[HSE06+D3(BJ)] V_W near the a-HfO2/1L-WS2 interface, interface 2, 3.1 Å into the single-layer WS2, bonded to 6 S (remark: one site in one model; the carrier is trapped on other atoms nearby; this method missed its lab check): defect level (-1/-2) above the valence band edge of monolayer WS2 = 1.27 eV, depth of the (-1/-2) trap level below the conduction band edge of monolayer WS2 = 0.79 eV, thermodynamic transition level ε(-1/-2) relative to the valence band maximum of amorphous HfO2 = 2.63 eV, depth of the (-1/-2) defect level below the conduction band edge of amorphous HfO2 = 2.93 eV, defect level (-2/-3) above the valence band edge of monolayer WS2 = 1.80 eV, depth of the (-2/-3) trap level below the conduction band edge of monolayer WS2 = 0.27 eV